Simulation summary

Formula & Space group & Case & Method & Remark & Result \\
\hline
MgAl2O4 & Cmcm & Na substituting for Al, 1 in 12 & DFT (r2SCAN) & - & length of lattice vector a 2.796 angstrom; b-axis lattice constant 9.270 angstrom; unit-cell edge length c 9.439 angstrom; average of the 6 shortest interatomic distances from the doping site 2.152 angstrom; volume change per atom 2.555 % \\
(100)-oriented Sn$_2$HgS$_3$ surface & No. 139 & 3.9 Å film & hybrid DFT (HSE06) & - & EA 3.72 eV \\
Sr5Si2As & I4/mcm & - & DFT (LDA) & - & DOS within ~0.4 eV of E$_F$ 0.359 states/eV per atom \\
GaAl$_5$P$_3$As$_3$ & No. 6 & neutral As vacancy (site 1 of 3), 24-atom cell & DFT (r2SCAN) & - & maximum atom-resolved spin moment 0.079 μB \\
Hg$_3$Zn$_5$S$_4$Se$_4$ & No. 6 & neutral Hg on the Zn site (site 4 of 5), 32-atom cell, from the pure elements & PET-OMAD-S+D3(BJ) (machine-learned potential) & - & E$_{form}$ 1.11 eV \\
ordered Zn$_{0.125}$Cd$_{0.875}$S & No. 8 & - & BLYP & - & electron band mass 0.14 m₀ \\
NbW & No. 129 & neutral Nb on the W site, 32-atom cell, W-rich & hybrid DFT (HSE06) & doubtful: it includes the strain energy of another functional's geometry & E$_{form}$ 0.20 eV \\
In$_5$Al$_2$PAs$_6$ & No. 44 & - & hybrid DFT (HSE06) & - & calculated largest energy gap near the Fermi level 1.024 eV; calculated HOMO-LUMO gap 1.024 eV \\
lithium hexahydridoplatinate(IV) & No. 225 & substitutional Bi on the Pt site, 1 in 8 & DFT (r2SCAN) & - & substitutional energy 7.63 eV \\
Zr$_2$PdNi$_3$In$_2$ & No. 115 & - & hybrid DFT (HSE06) & - & DOS within ~0.4 eV of E$_F$ 0.523 states/eV per atom \\
Pd$_5$AuAg$_2$ & No. 55 & - & MS-PBEl & - & DOS within ~0.4 eV of E$_F$ 0.879 states/eV per atom \\
(010)-oriented CaPtAl surface & No. 57 & 7.5 Å film & rev-vdW-DF2 & - & WF 3.49 eV \\